Ga4Ir2RuLa (space group #166), 193Ir Mössbauer effect by r2SCAN meta-GGA => quadrupole splitting (Ir) -0.19 mm/s, field gradient Vzz (Ir) -1.23 ×10²¹ V/m², field gradient's asymmetry (Ir) 0.00
AuCu3Ba2Sb4 (space group #115), 197Au Mössbauer effect by r2SCAN meta-GGA => quadrupole splitting (Au) -0.24 mm/s, field gradient Vzz (Au) -2.31 ×10²¹ V/m², field gradient's asymmetry (Au) 0.00
Sc3Zr3IrTe2 (space group P-62m), 193Ir Mössbauer spectrum by r2SCAN meta-GGA => quadrupole splitting (Ir) 5.88 mm/s, field gradient Vzz (Ir) 38.1 ×10²¹ V/m², field gradient's asymmetry (Ir) 0.00
SrYAuTe2S (space group Cmcm), 197Au Mössbauer spectrum by r2SCAN+rVV10 => quadrupole splitting (Au) -0.30 mm/s, field gradient Vzz (Au) -2.82 ×10²¹ V/m², field gradient's asymmetry (Au) 0.08
Y3Mg3Rh2Ir (space group P-62m), 193Ir Mössbauer spectrum by r2SCAN meta-GGA => quadrupole splitting (Ir) 0.58 mm/s, field gradient Vzz (Ir) 3.74 ×10²¹ V/m², field gradient's asymmetry (Ir) 0.00
Be2AuPt3 (space group #123), 197Au Mössbauer effect by r2SCAN meta-GGA => quadrupole splitting (Au) 0.38 mm/s, field gradient Vzz (Au) 3.55 ×10²¹ V/m², field gradient's asymmetry (Au) 0.00
AuCuCs2Br2Cl4 (space group #139), 197Au Mössbauer effect by r2SCAN+rVV10 => quadrupole splitting (Au) -0.03 mm/s, field gradient Vzz (Au) -0.33 ×10²¹ V/m², field gradient's asymmetry (Au) 0.00
SnIrY (space group #62), 193Ir Mössbauer effect by r2SCAN meta-GGA => quadrupole splitting (Ir) 4.07 mm/s, field gradient Vzz (Ir) 25.5 ×10²¹ V/m², field gradient's asymmetry (Ir) 0.45
SnGaIrCa (space group #12), 193Ir Mössbauer effect by r2SCAN meta-GGA => quadrupole splitting (Ir) -1.34 mm/s, field gradient Vzz (Ir) -8.07 ×10²¹ V/m², field gradient's asymmetry (Ir) 0.70
AlIr2TiCa (space group #119), 193Ir Mössbauer effect by r2SCAN meta-GGA => quadrupole splitting (Ir) -3.71 mm/s, field gradient Vzz (Ir) -22.3 ×10²¹ V/m², field gradient's asymmetry (Ir) 0.71
AuIr3LaB (space group #191), 193Ir Mössbauer effect by r2SCAN meta-GGA => quadrupole splitting (Ir) -4.03 mm/s, field gradient Vzz (Ir) -24.2 ×10²¹ V/m², field gradient's asymmetry (Ir) 0.72
Ga2Au2Sc5 (space group #64), 197Au Mössbauer effect by r2SCAN meta-GGA => quadrupole splitting (Au) -2.11 mm/s, field gradient Vzz (Au) -19.4 ×10²¹ V/m², field gradient's asymmetry (Au) 0.39
AuPd6Sb2 (space group #12), 197Au Mössbauer effect by r2SCAN meta-GGA => quadrupole splitting (Au) 1.18 mm/s, field gradient Vzz (Au) 9.92 ×10²¹ V/m², field gradient's asymmetry (Au) 0.88
IrBaO5 (space group #2), 193Ir Mössbauer effect by r2SCAN meta-GGA => quadrupole splitting (Ir) 1.08 mm/s, field gradient Vzz (Ir) 6.71 ×10²¹ V/m², field gradient's asymmetry (Ir) 0.53
AlAu2Pd8 (space group #12), 197Au Mössbauer effect by r2SCAN meta-GGA => quadrupole splitting (Au) -0.16 mm/s, field gradient Vzz (Au) -1.35 ×10²¹ V/m², field gradient's asymmetry (Au) 0.91
Ir2SnTe6 (space group #12), 193Ir Mössbauer effect by r2SCAN+rVV10 => quadrupole splitting (Ir) -2.01 mm/s, field gradient Vzz (Ir) -11.7 ×10²¹ V/m², field gradient's asymmetry (Ir) 0.85